CsPd$_{4}$Al$_{2}$Te$_{2}$ (I4/mmm) / r2SCAN+rVV10 / formation energy per atom: -0.8 eV per atom
ZrVP (Pnma) / r2SCAN+rVV10 / formation energy per atom: -1.2 eV per atom
GeTa$_{2}$Se$_{2}$ (R3m) / r2SCAN+rVV10 / formation energy per atom: -0.6 eV per atom
Mg$_{2}$Rh$_{4}$Ge$_{2}$H (C2/m), non-spin-polarized / r²SCAN / formation energy per atom: -0.5 eV per atom
LiSnP$_{3}$O$_{9}$ (P-1) / r²SCAN / formation energy per atom: -2.2 eV per atom
Ti$_{3}$As$_{4}$Se$_{2}$S$_{4}$ (P-3m1) / r²SCAN / formation energy per atom: -1.0 eV per atom
Mg3Cu5As4 (Pm) / GGA-PBE / formation energy per atom: -0.2 eV per atom
lanthanum lutetium oxide (R3c) / r²SCAN / formation energy per atom: -3.8 eV per atom
RaAl$_{2}$Ge$_{2}$ (P4/nmm) / r²SCAN / formation energy per atom: -0.3 eV per atom
PbGe$_{3}$Se$_{4}$ (Pm) / rev-vdW-DF2 / formation energy per atom: -0.3 eV per atom
lithium magnesium borate (C2/c) / r²SCAN / formation energy per atom: -2.7 eV per atom
Hf$_{2}$O (P-3m1) / r²SCAN / formation energy per atom: -1.9 eV per atom